First-principles data

BiMnGaO5 in Pbam, (001) facet, terminated by a half layer of Bi2O2, with MnO2 beneath, from the bulk band edges
functional: r²SCAN+U
ionization energy: 4.90 eV

Fe2AlGe in P4/mmm, (111) facet, Fe2AlGe-terminated, with Fe2AlGe beneath
functional: DFT-r2SCAN
directionally averaged tensile surface stress: 1.7 N/m

Cu2CdSnSe2S2 in Fmm2, v_Sn defect, growth conditions most conducive to defect formation
functional: r²SCAN with HSE06 band edges
formation energy for EF in the middle of the band gap: 3.12 eV

IrSn4 in P3_121, (10-11) facet, terminated by 4 Sn, with Sn beneath
functional: DFT-r2SCAN
work function φ: 4.49 eV

NbAu in Cmme, (110) facet, NbAu-terminated, with NbAu beneath
functional: DFT-r2SCAN
surface energy per unit area: 1.77 J m-2

SrGa2As2 in P2/m, (101) facet, Sr-terminated, with Ga beneath, from the bulk band edges
functional: DFT-HSE06
electron affinity: 2.19 eV

Ba5Ti2N6 in P-1, v_Ba⁰ defect, Wyckoff position 2i (0.04, 0.22, 0.05), Ba-rich limit
functional: DFT-r2SCAN
unrelaxed defect formation energy: 5.43 eV
total magnetic moment change ΔM: 2 μ_B

sapphire (Al2O3), Ge_Al-F_O associate
functional: DFT-r2SCAN
remark: some electrons of F_O–Ge_Al(-4) may be the host's own; some electrons of Ge_Al(-3) may be the host's own
E_bind ((F_O-Ge_Al)⁻⁴ formed from F_O⁻¹ + Ge_Al⁻³, > 0 is attractive): 2.63 eV

Cd4TeSe3 in P-43m, F_Te defect
functional: DFT-HSE06
remark: further charges may be stable
(+1/0) thermodynamic transition level above the valence band edge: 1.41 eV
(+1/0) thermodynamic transition level below the conduction band edge: 0.01 eV

BaSe2O5 in P2_1/c, (011) facet, terminated by a half layer of O, with Se, O, O, Se, a half layer of O and O beneath, from the bulk band edges
functional: DFT-HSE06
electron affinity: 2.54 eV

Ti6InSn in Amm2, (001) surface, ending in In over Ti and, on the other side, ending in Sn over Ti
functional: DFT-r2SCAN
mean surface excess energy per unit area: 1.60 J m-2
mean surface stress (fxx + fyy)/2 (tension positive): 1.0 N/m

C16H12MnN2O4 in P-1, (112) facet, terminated by H (out of CH), with O (out of OH2), N, a half layer of C, H, 2 H (out of OH2), C (out of CH) and C beneath, from the bulk band edges
functional: DFT-HSE06
ionization energy: 6.11 eV